DFT results

compound  system  method  remark  E_seg relative to a substitutional site in bulk Mo (negative if bound) [eV]
Zr at the Σ7 (321)[-111] symmetric tilt grain boundary in bcc Mo  substituting for Mo 2.9 Å from the boundary plane, one solute atom per 0.93 nm²  r2SCAN  this method missed its lab check  0.11